Simulation summary

formula; space group; case; method; remark; isotropic ²⁷Al hyperfine coupling a [MHz]; axial ²⁷Al hyperfine coupling b (A∥ = a + 2b) [MHz]
α-Al2O3; R-3c; Sb on Al's site, charge -1, spin 1/2, about C3 symmetry, nucleus: Al with 6 O at 1.80 to 1.99 Å, 3.94 Å from the atom with the most spin, mean of 3 alike; r2SCAN on HSE06 geometries; the isotropic part lacks core polarization; 3.68; 0.49
wurtzite AlN; P63mc; Ge on N's site, charge +2, spin 3/2, about C3v symmetry, nucleus: Al with 4 N at 1.86 to 1.90 Å, 4.9 Å from the atom with the most spin, mean of 6 alike; r2SCAN on HSE06 geometries; the isotropic part lacks core polarization; 3.18; 0.63